Calculated properties

Formula & Symmetry & System & Theory & Remark & Result \\
\hline
amorphous indium zinc oxide with an atomic In:Zn ratio of 1:5 & - & O atom (bonded to 4 Zn; 3.16 Å from the defect) at an O vacancy holding one H (charge +1; as H on metal; the missing O was bonded to 4 Zn; nearest metals Zn at 1.9 Å, Zn at 2.0 Å, Zn at 2.1 Å, Zn at 2.1 Å and Zn at 3.5 Å) & LAK on r²SCAN geometries & such values missed their lab check; a learned potential made the glass & electric quadrupole coupling constant C_Q of the O-17 nucleus -1.98 MHz \\
ordered Hf₀.₅Zr₀.₅O₂ & Pc, No. 7 & complex formed by a La atom occupying a Zr lattice site and a N atom occupying an O lattice site (La_Zr–N_O), polar orthorhombic phase, Hf and Zr in alternate (001) planes, charge +2, on the O site with 2 Hf at 2.04 to 2.13 Å and 1 Zr at 2.17 Å, atom: Hf with 6 O at 2.08 to 2.22 Å and 1 N at 2.28 Å, 2.2 Å from the defect & r2SCAN meta-GGA & - & ground-state Bader charge of Hf 2.61 e; shift in the QTAIM atomic charge of Hf from its value in the defect-free crystal -0.05 e \\
gas-phase reaction [Sc(OMe)3]2 → 2 Sc(OMe)3 & - & - & a collision-limit estimate on ωB97M-V//PBE0-D3(BJ) & not checked against measurements; unsure, as CCSD(T) disagrees & log₁₀ of the upper-bound high-pressure-limit rate coefficient in s⁻¹ at 200 °C -8.3; log₁₀ of the upper-bound high-pressure-limit rate coefficient in s⁻¹ at 300 °C -3.4; log₁₀ of the upper-bound high-pressure-limit rate coefficient in s⁻¹ at 400 °C 0.0 \\
amorphous Ga-Zn oxide (Ga:Zn = 2:1) & - & Ga atom (bonded to 5 O; to 4 O without the defect; 3.81 Å from the defect) at an O vacancy (charge 0; the missing O was bonded to 3 Ga; nearest metals Ga at 1.4 Å, Ga at 1.9 Å, Ga at 2.7 Å, Zn at 3.2 Å and Ga at 3.5 Å) & r2SCAN meta-GGA & such values missed their lab check; a learned potential made the glass & ⁷¹Ga C_Q 8.6 MHz; quadrupolar asymmetry parameter ηQ 0.71 \\